Within r2SCAN+rVV10, Mo2S3Se in P21/m is found to have a calculated minimum direct band gap of 1.425 eV.
Ni2Cu5 in R-3m (+2.4% biaxial strain in the (0001) plane, other dimensions held) was studied in r2SCAN meta-GGA, where its calculated Eg equals 0.0 eV.
Experimentally, LaAlO3 (R-3c) has a formation enthalpy of -3588 kJ/mol for La2Al2O6 (298 K). Within DFT-LDA, rhombohedral LaAlO3 (remark: doubtful: it includes the strain energy of another functional's geometry) is found to have an E_f of -3.7 eV atom⁻¹.
As measured, unstrained In2O3 (Ia-3) has an electron mass of 0.3 m_e (density-of-states). Within r2SCAN meta-GGA, In2O3 in C2/m (+2% biaxial strain in the (100) plane, other dimensions held) is found to have an electron effective mass of 0.17 m0.